First-principles data

Task: estimate the G0W0@ωB97X-D3(BJ)//ωB97X-D3(BJ) result for gaseous CoH(cod) (name: (1,5-cyclooctadiene)hydridocobalt) (remark: not checked against measurements; a ground state's spin is unsure).
Answer: vertical ionization energy from occupied level 25 (counted from the HOMO, degenerate levels as one) 16.8 eV, vertical ionization energy from occupied level 26 (counted from the HOMO, degenerate levels as one) 17.8 eV, vertical ionization energy from occupied level 27 (counted from the HOMO, degenerate levels as one) 18.5 eV, vertical ionization energy from occupied level 28 (counted from the HOMO, degenerate levels as one) 20.0 eV, vertical ionization energy from occupied level 29 (counted from the HOMO, degenerate levels as one) 22.0 eV and vertical ionization energy from occupied level 30 (counted from the HOMO, degenerate levels as one) 22.7 eV

Q: What does G0W0@ωB97X-D3(BJ)//ωB97X-D3(BJ) give for gaseous RhCp(CO)(PMe3) (name: carbonyl(cyclopentadienyl)(trimethylphosphine)rhodium) (remark: not checked against measurements)?
A: The vertical ionization energy from occupied level 25 (counted from the HOMO, degenerate levels as one) is 22.7 eV, the vertical ionization energy from occupied level 26 (counted from the HOMO, degenerate levels as one) is 24.6 eV, the vertical ionization energy from occupied level 27 (counted from the HOMO, degenerate levels as one) is 26.6 eV and the vertical ionization energy from occupied level 28 (counted from the HOMO, degenerate levels as one) is 33.1 eV.

Task: estimate the G0W0@ωB97X-D3(BJ)//ωB97X-D3(BJ) result for gaseous Mn(allyl)2 (name: bis(allyl)manganese) (remark: not checked against measurements; a ground state's spin is unsure).
Answer: vertical ionization energy from occupied level 25 (counted from the HOMO, degenerate levels as one) 18.6 eV, vertical ionization energy from occupied level 26 (counted from the HOMO, degenerate levels as one) 21.4 eV, vertical ionization energy from occupied level 27 (counted from the HOMO, degenerate levels as one) 24.7 eV and vertical ionization energy from occupied level 28 (counted from the HOMO, degenerate levels as one) 25.2 eV

Task: estimate the G0W0@ωB97X-D3(BJ)//ωB97X-D3(BJ) result for gaseous CoF2(NH2) (name: amidodifluorocobalt) (remark: not checked against measurements).
Answer: vertical ionization energy from occupied level 25 (counted from the HOMO, degenerate levels as one) 35.1 eV and vertical ionization energy from occupied level 26 (counted from the HOMO, degenerate levels as one) 35.7 eV

Task: estimate the G0W0@ωB97X-D3(BJ)//ωB97X-D3(BJ) result for gaseous InCl2(NMe3) (name: dichloro(trimethylamine)indium) (remark: not checked against measurements).
Answer: vertical ionization energy from occupied level 25 (counted from the HOMO, degenerate levels as one) 30.0 eV

Q: What does G0W0@ωB97X-D3(BJ)//ωB97X-D3(BJ) give for gaseous Sn(tBu)(NMe2)2 (name: (tert-butyl)bis(dimethylamido)tin) (remark: not checked against measurements)?
A: The vertical ionization energy from occupied level 25 (counted from the HOMO, degenerate levels as one) is 25.1 eV and the vertical ionization energy from occupied level 26 (counted from the HOMO, degenerate levels as one) is 26.9 eV.

Q: What does G0W0@ωB97X-D3(BJ)//ωB97X-D3(BJ) give for gaseous Ir(hfac)(cod) (name: (1,5-cyclooctadiene)(hexafluoroacetylacetonato)iridium) (remark: not checked against measurements)?
A: The vertical ionization energy from occupied level 25 (counted from the HOMO, degenerate levels as one) is 16.9 eV, the vertical ionization energy from occupied level 26 (counted from the HOMO, degenerate levels as one) is 17.0 eV, the vertical ionization energy from occupied level 27 (counted from the HOMO, degenerate levels as one) is 17.4 eV, the vertical ionization energy from occupied level 28 (counted from the HOMO, degenerate levels as one) is 17.4 eV, the vertical ionization energy from occupied level 29 (counted from the HOMO, degenerate levels as one) is 18.4 eV and the vertical ionization energy from occupied level 30 (counted from the HOMO, degenerate levels as one) is 18.4 eV.

Q: What does G0W0@ωB97X-D3(BJ)//ωB97X-D3(BJ) give for gaseous Ir(acac)(C2H4) (name: (acetylacetonato)(ethylene)iridium) (remark: not checked against measurements)?
A: The vertical ionization energy from occupied level 25 (counted from the HOMO, degenerate levels as one) is 22.8 eV, the vertical ionization energy from occupied level 26 (counted from the HOMO, degenerate levels as one) is 23.9 eV, the vertical ionization energy from occupied level 27 (counted from the HOMO, degenerate levels as one) is 24.9 eV and the vertical ionization energy from occupied level 28 (counted from the HOMO, degenerate levels as one) is 31.8 eV.

Task: estimate the G0W0@ωB97X-D3(BJ)//ωB97X-D3(BJ) result for gaseous NbCl5(py) (name: pentachloro(pyridine)niobium) (remark: not checked against measurements).
Answer: vertical ionization energy from occupied level 25 (counted from the HOMO, degenerate levels as one) 26.2 eV and vertical ionization energy from occupied level 26 (counted from the HOMO, degenerate levels as one) 30.2 eV